DFT results

transition-state theory on optB88-vdW//r2SCAN+rVV10 predicts that the reaction C11H26NSi* → C8H17* + C3H9NSi* at a full inhibitor layer of (dimethylamino)dimethyl(octyl)silane (bound by SiMe2(nOct)(NMe2) → SiC11H26N* + CH3*; 1.3 per nm²) on clean W(110) (lateral cell area: 1.48 nm²) (remark: r2SCAN+rVV10 missed its lab check on layers' densities and losses; an unconfirmed saddle; the products may lie far above their lowest places; the saddle may be that of another motion; with estimated vibrations) has a log10 of the reverse rate constant in s⁻¹ (250 °C) of 7.2.
transition-state theory on ωB97M-V//r2SCAN+rVV10 predicts that the reaction O-H* + Hf(OiPr)4 → O-Hf(OiPr)3* + iPrOH (Hf(OiPr)4 = tetraisopropoxohafnium) at a full inhibitor layer of (dimethylamino)trimethylsilane (bound by SiMe3(NMe2) + H* → SiC3H9* + C2H7N; 2.5 per nm²) on non-crystalline HfO₂ with 6.7 surface OH groups per square nanometer (surface cell area 1.19 nm², p = 10 Pa) (remark: not checked against measurements; a surface atom is drawn up, over an unknown barrier; from a constrained structure, not a true saddle; one patch of a glass that a learned potential made; the top may be a constrained point on the way into the layer; with estimated vibrations) has a log10 of the reverse rate constant in s⁻¹ (250 °C) of 9.4 and a log10 of the reaction probability per collision (250 °C) of -10.0.